Calculated properties

Crystal; Symmetry; Method; Remark; Result
Mo2SSe3; P-6m2, hexagonal; r²SCAN with spin–orbit coupling; The undoped crystal's own electrons and holes change the coefficient by 10 μV/K or more up to 10¹⁹ per cm³ at 600 K and up to 10¹⁹ at 900 K, and the second set's often at heavier doping and lower temperature too. Those values, of which some even have their sign reversed, hang on the gap, and on giving electrons and holes the same relaxation time. r2SCAN usually makes a gap too narrow; "300 K conductivity-to-relaxation-time ratio (undoped) 0.00058 ×10¹⁸ per Ω m s; 600 K conductivity-to-relaxation-time ratio (undoped) 0.078 ×10¹⁸ per Ω m s; 900 K conductivity-to-relaxation-time ratio (undoped) 0.51 ×10¹⁸ per Ω m s"
NaMgSb; P4/nmm; HSE06 with spin–orbit coupling; -; 900 K conductivity-to-relaxation-time ratio (undoped) 0.0019 ×10¹⁸ per Ω m s
AlCu4; P213, cubic; HSE06 with spin–orbit coupling; -; "300 K conductivity-to-relaxation-time ratio (undoped) 410 ×10¹⁸ per Ω m s; 600 K conductivity-to-relaxation-time ratio (undoped) 410 ×10¹⁸ per Ω m s; 900 K conductivity-to-relaxation-time ratio (undoped) 410 ×10¹⁸ per Ω m s"
AlCuTe2; Pm, monoclinic; r²SCAN with spin–orbit coupling; The undoped crystal's own electrons and holes change the coefficient by 10 μV/K or more up to 10¹⁸ per cm³ at 900 K, and the second set's often at heavier doping and lower temperature too. Those values hang on the gap, and on giving electrons and holes the same relaxation time. r2SCAN usually makes a gap too narrow. HSE06 gives these bands a gap of 1.30 eV; "600 K conductivity-to-relaxation-time ratio (undoped) 0.00043 ×10¹⁸ per Ω m s; 900 K conductivity-to-relaxation-time ratio (undoped) 0.019 ×10¹⁸ per Ω m s"
La2S5SnZn; Cmc21, orthorhombic; r²SCAN with spin–orbit coupling; The undoped crystal's own electrons and holes change the coefficient by 10 μV/K or more up to 10¹⁹ per cm³ at 900 K, and the second set's often at heavier doping and lower temperature too. Those values hang on the gap, and on giving electrons and holes the same relaxation time. r2SCAN usually makes a gap too narrow. HSE06 gives these bands a gap of 1.09 eV; "relaxation-time-normalized electrical conductivity of the undoped crystal parallel to the a axis at 600 K 0.0036 ×10¹⁸ per Ω m s; relaxation-time-normalized electrical conductivity of the undoped crystal parallel to the a axis at 900 K 0.084 ×10¹⁸ per Ω m s; relaxation-time-normalized electrical conductivity of the undoped crystal parallel to the b axis at 600 K 0.0019 ×10¹⁸ per Ω m s; relaxation-time-normalized electrical conductivity of the undoped crystal parallel to the b axis at 900 K 0.042 ×10¹⁸ per Ω m s; undoped electrical conductivity over relaxation time along the c axis at 600 K 0.0031 ×10¹⁸ per Ω m s; undoped electrical conductivity over relaxation time along the c axis at 900 K 0.070 ×10¹⁸ per Ω m s"
AsLaSrTe; R3m, rhombohedral; r²SCAN with spin–orbit coupling; The undoped crystal's own electrons and holes change the coefficient by 10 μV/K or more up to 10¹⁸ per cm³ at 900 K, and the second set's often at heavier doping and lower temperature too. Those values hang on the gap, and on giving electrons and holes the same relaxation time. r2SCAN usually makes a gap too narrow. HSE06 gives these bands a gap of 1.12 eV; "600 K conductivity-to-relaxation-time ratio (undoped) 0.00048 ×10¹⁸ per Ω m s; 900 K conductivity-to-relaxation-time ratio (undoped) 0.022 ×10¹⁸ per Ω m s"
I3PbTl; Cmcm, orthorhombic; r²SCAN with spin–orbit coupling; -; 900 K conductivity-to-relaxation-time ratio (undoped) 0.00017 ×10¹⁸ per Ω m s
As2Se3; P-1, triclinic; HSE06 with spin–orbit coupling; -; "σ/τ in the direction of maximum conductivity at zero doping and T = 900 K 9.6e-05 ×10¹⁸ per Ω m s; second-largest eigenvalue of the σ/τ tensor at zero doping and 900 K 5.3e-05 ×10¹⁸ per Ω m s; undoped σ/τ along the least conducting axis at 900 K 3.2e-05 ×10¹⁸ per Ω m s"
hexagonal H3Tb; -; r²SCAN with spin–orbit coupling; The undoped crystal's own electrons and holes change the coefficient by 10 μV/K or more up to 10¹⁹ per cm³ at 300 K, up to 10¹⁹ at 600 K and up to 10²⁰ at 900 K, and the second set's often at heavier doping and lower temperature too. Those values hang on the gap, and on giving electrons and holes the same relaxation time. r2SCAN can close a real gap. In the DFT code and without spin-orbit coupling, HSE06 gives these bands a gap of 0.27 eV; "300 K conductivity-to-relaxation-time ratio (undoped) 0.66 ×10¹⁸ per Ω m s; 600 K conductivity-to-relaxation-time ratio (undoped) 1.9 ×10¹⁸ per Ω m s; 900 K conductivity-to-relaxation-time ratio (undoped) 3.4 ×10¹⁸ per Ω m s"
In3Rh; P42/mnm, tetragonal; r²SCAN with spin–orbit coupling; The undoped crystal's own electrons and holes change the coefficient by 10 μV/K or more up to 10²¹ per cm³ at 300 K, up to 10²¹ at 600 K and up to 10²¹ at 900 K, and the second set's often at heavier doping and lower temperature too. Those values, of which some even have their sign reversed, hang on the overlap, and on giving electrons and holes the same relaxation time. HSE06 gives these bands no gap; "300 K conductivity-to-relaxation-time ratio (undoped) 130 ×10¹⁸ per Ω m s; 600 K conductivity-to-relaxation-time ratio (undoped) 130 ×10¹⁸ per Ω m s; 900 K conductivity-to-relaxation-time ratio (undoped) 130 ×10¹⁸ per Ω m s"
TbCuPb; P63mc; hybrid DFT (HSE06); -; "relaxation-time-normalized electrical conductivity of the undoped crystal parallel to the a axis at 300 K 120 ×10¹⁸ per Ω m s; relaxation-time-normalized electrical conductivity of the undoped crystal parallel to the a axis at 600 K 120 ×10¹⁸ per Ω m s; relaxation-time-normalized electrical conductivity of the undoped crystal parallel to the a axis at 900 K 120 ×10¹⁸ per Ω m s; undoped electrical conductivity over relaxation time along the c axis at 300 K 45 ×10¹⁸ per Ω m s; undoped electrical conductivity over relaxation time along the c axis at 600 K 46 ×10¹⁸ per Ω m s; undoped electrical conductivity over relaxation time along the c axis at 900 K 47 ×10¹⁸ per Ω m s"
BTe; R-3m, rhombohedral; HSE06 with spin–orbit coupling; -; 900 K conductivity-to-relaxation-time ratio (undoped) 9.1e-05 ×10¹⁸ per Ω m s
SnTe4Y4; C2/m, monoclinic; HSE06 with spin–orbit coupling; -; "undoped σ/τ along the least conducting axis at 300 K 9.0 ×10¹⁸ per Ω m s; undoped σ/τ along the least conducting axis at 600 K 11 ×10¹⁸ per Ω m s; undoped σ/τ along the least conducting axis at 900 K 13 ×10¹⁸ per Ω m s"
Ba2Ca2BiAsO; I4mm; HSE06 with spin–orbit coupling; -; "300 K conductivity-to-relaxation-time ratio (undoped) 0.00060 ×10¹⁸ per Ω m s; 600 K conductivity-to-relaxation-time ratio (undoped) 0.072 ×10¹⁸ per Ω m s; 900 K conductivity-to-relaxation-time ratio (undoped) 0.44 ×10¹⁸ per Ω m s"
Ga2SiSe; I-42d; r²SCAN with spin–orbit coupling; -; "relaxation-time-normalized electrical conductivity of the undoped crystal parallel to the a axis at 600 K 2.7e-05 ×10¹⁸ per Ω m s; relaxation-time-normalized electrical conductivity of the undoped crystal parallel to the a axis at 900 K 0.0044 ×10¹⁸ per Ω m s; undoped electrical conductivity over relaxation time along the c axis at 600 K 2.8e-05 ×10¹⁸ per Ω m s; undoped electrical conductivity over relaxation time along the c axis at 900 K 0.0045 ×10¹⁸ per Ω m s"
P5Pr; P21/m, monoclinic; r²SCAN with spin–orbit coupling; The undoped crystal's own electrons and holes change the coefficient by 10 μV/K or more up to 10¹⁸ per cm³ at 300 K, up to 10²⁰ at 600 K and up to 10²⁰ at 900 K, and the second set's often at heavier doping and lower temperature too. Those values, of which some even have their sign reversed, hang on the gap, and on giving electrons and holes the same relaxation time. r2SCAN usually makes a gap too narrow. In the DFT code and without spin-orbit coupling, HSE06 gives these bands a gap of 0.53 eV; "undoped σ/τ along the least conducting axis at 300 K 0.060 ×10¹⁸ per Ω m s; undoped σ/τ along the least conducting axis at 600 K 0.67 ×10¹⁸ per Ω m s; undoped σ/τ along the least conducting axis at 900 K 2.0 ×10¹⁸ per Ω m s"